Computed values

trigonal Y2Pt4GaPb (P-3m1), (01-13) surface / PBEsol / work function 3.9 eV
Mg3Nb6O11 (P-3m1), (10-10) surface / r²SCAN / surface energy 1.8 J/m2
monoclinic Sc4Se3S3 (P21/m) / r2SCAN+rVV10 / volume 23 Å³/atom
Y3CuO (Cmcm) / r²SCAN (remark: the magnetic order is undecided) / largest atomic moment 0.07 μB / magnetisation 0.06 T / size of the spin polarisation at Fermi level 30 %
KHf2N3 (I4/mmm) / r²SCAN / volume 15 Å³/atom
monoclinic KNa3Sr2Te2I4 (C2/m) / r2SCAN+rVV10 / density-of-states mass of the electrons 0.95 mₑ / density-of-states mass of the holes 2.93 mₑ / electrons' least distance to the next band, among the states near their edge 0.04 eV / electron mass in the lightest direction 0.38 mₑ / electron mass in the heaviest direction 1.73 mₑ / distance from the electrons' edge to the other spin's 0.00 eV
tetragonal Sr3Fe2TiO8 (P4/mmm) / r2SCAN+U / shear modulus 77 GPa / Young's modulus 197 GPa
tetragonal Ba2AgInO4 (P4/mmm) / r²SCAN / volume 19 Å³/atom
rhombohedral cesium hexafluoroarsenate (CsAsF6) (R-3) / r²SCAN / net moment 0.0 μB/atom
tetragonal In2SeS2 (I41md) / HSEsol / energy of formation -0.6 eV/atom
orthorhombic Na2AlWO5F (Imma) / r²SCAN / density 4.79 g/cm³ / energy above competing phases 125 meV/atom / cohesive energy 5.47 eV/atom
monoclinic Hf9N8Te8 (Pm) / r²SCAN / calculated band gap 0.0 eV
orthorhombic LiLaCu2Se3 (Pnma), (010) surface / r2SCAN+rVV10 / ionization energy 5.5 eV
FeB-type LaSi (Pnma) / r2SCAN+rVV10 / largest atomic moment 0.08 μB / magnetisation 0.00 T / size of the spin polarisation at Fermi level 0.00 % / lead of parallel spins over the best other order -7 meV per magnetic atom
Ni5Zn3Ga2 (Cmmm) / r²SCAN / shear modulus 63 GPa / Young's modulus 167 GPa
tetragonal LiMgBN2 (I-4m2), neutral nitrogen-site vacancy (VN), N-rich growth conditions / r²SCAN / defect formation energy 4.7 eV